| Formula | Space group | Case | Method | Remark | Result |
|---|---|---|---|---|---|
| Ta$_2$BiLaCa$_4$O$_{12}$ | P2$_1$ | - | r²SCAN | - | density ρ 6.49 g/cm³; E$_{hull}$ (compound itself excluded from the hull) 12 meV atom⁻¹ |
| W$_5$V$_4$O$_{25}$ | I4/m | - | a learned potential, harmonic, on a structure that the potential relaxed and DFT didn't | - | minimum optical mode frequency at Γ from a machine-learning force field (MLFF, imaginary modes negative) -266 cm⁻¹; maximum phonon frequency at Γ from a machine-learned interatomic potential (no NAC) 1068 cm⁻¹; phonon ω$_{min}$ over cell-doubling q (ML potential, < 0 if imaginary) -266 cm⁻¹; frequency of the most unstable phonon mode with a machine-learned interatomic potential (negative, or 0 if all modes are stable) -266 cm⁻¹; maximum phonon frequency (machine-learning potential) 1070 cm⁻¹ |
| cadmium diarsenide (CdAs$_2$) | Pna2$_1$ | carriers: holes | a model fitted to full electron-phonon transport (PBEsol, on bands fitted to HSE06's, with spin-orbit coupling) | - | maximum p-type power factor (direction-averaged, from a model fitted to full matrix elements) 16 μW/(cm K²) |
| ZnOs$_2$Ti | Fm$\bar{3}$m | - | r²SCAN | - | density ρ 14.54 g/cm³; E$_{coh}$ 5.71 eV per atom; DOS(E$_F$) 1.15 per eV per atom |
| Mn$_2$MgBaO$_6$ | P$\bar{3}$1m | - | r²SCAN | the magnetic order is undecided | maximum magnetic moment on an individual atom 2.55 μ_B; spontaneous magnetization 0.52 T; E(lowest non-FM order) − E(FM) 0.0 meV per magnetic atom |
| Li$_6$GeSbSe$_2$ | I4/mmm | - | vdW-DF3-opt2 | - | density ρ 3.56 g/cm³; E$_{hull}$ (compound itself excluded from the hull) 101 meV atom⁻¹; DOS(E$_F$) 0.19 per eV per atom |
| SnRa$_2$ | Fm$\bar{3}$m | - | r²SCAN | - | modulus of elasticity in shear 10 GPa; Young modulus 25 GPa |
| Tc$_2$VTi | P4/mmm | - | r²SCAN with the coupling to phonons | - | r2SCAN electronic specific heat coefficient γ, including any spin-orbit correction 8.24 mJ/(mol K²) |
| Al$_3$ScN$_4$ | P3m1 | - | at 0 K, r²SCAN | - | largest component of the clamped Pockels tensor 2.22 pm/V; largest clamped electro-optic figure of merit n³r/ε with ε along the field 2.10 pm/V; maximum clamped electro-optic figure of merit n³r 26.3 pm/V |
| VTi$_2$CrO$_5$N | P1 | - | r²SCAN | - | average volume per atom 10.1 Å^3/atom |
| FeTlOF$_2$ | P4/mmm | - | r²SCAN+U | - | magnetic moment 0.00 Bohr magnetons per atom |
| BaGa3AlThN6 | P1 | - | PBEsol | - | low-frequency dielectric constant 19.4 |
| orthorhombic lanthanum titanium trioxide | Pnma | - | r²SCAN | - | average C$_{abs}$/V of a small sphere in water (λ = 400–700 nm) 7.0 μm² per μm³ |
| Sr$_2$AgSc$_2$Ge$_2$VO$_{12}$ | Ibca | - | TASK | - | computed energy band gap 2.07 eV |
| ZnSrTe$_2$ | I$\bar{4}$2d | - | HSE06+D3 | - | computed E$_g$^dir 1.84 eV; bandgap calculated with spin–orbit coupling (SOC) 1.67 eV; density ρ 5.55 g/cm³; E$_{hull}$ (compound itself excluded from the hull) 164 meV atom⁻¹ |
| Al$_2$GeTe | I$\bar{4}$2d | - | HSE06+D3 | - | computed energy band gap 1.56 eV |